When MgZr2Ge2 [P4/mbm] is calculated with r²SCAN, the wavelength (dip in reflectance) is 410 nm and the reflectance (dip in reflectance) is 45 %.

When Se [P212121] is calculated with r²SCAN+rVV10, the electron mass (along a) is 0.77 m_e, the electron mass (along b) is 1.9 m_e and the electron mass (along c) is 2.4 m_e.

We ran r²SCAN on LaRu$_{2}$GeN [Cmcm] and found that its states at the Fermi level is 0.46 per eV per atom.

We ran r²SCAN on Ca$_{3}$Mg$_{4}$ [P6$_{3}$/m] and found that its width of hyperbolic range is 0.00 eV and its mean interband ε2 from 800 to 2500 nm is 36.

When Ba$_{2}$BiFeS$_{5}$ [Pnma] is calculated with r²SCAN+rVV10, the bulk modulus is 36 GPa.

When Zn$_{2}$MnBr$_{6}$ [Ibam] is calculated with r²SCAN+U+rVV10, the calculated least direct gap is 3.86 eV.

We ran r²SCAN on Y$_{3}$Ir$_{4}$P$_{4}$ [Immm] and found that its nearest neighbours (Ir–P) is 2.29 Å, its nearest neighbours (Y–Ir) is 3.00 Å and its nearest neighbours (Y–P) is 3.02 Å.

When Te$_{2}$Se [Pnnm] is calculated with r²SCAN+rVV10, the energy above hull is 112 meV/atom, the cohesive energy is 2.48 eV/atom, the density is 5.68 g/cm³ and the formation energy with spin-orbit coupling is 0.093 eV/atom.